Within r2SCAN meta-GGA, Th segregated at the Σ3 (111)[11̄0] symmetric tilt grain boundary in fcc Ir (energetically preferred site, 0.77 nm² of boundary area per solute atom) is found to have a smallest Th-Ir spacing around the Th solute of 2.79 Å, a Th solute charge from Bader analysis of 1.68 e and a Voronoi volume VV of solute Th of 15.7 Å3.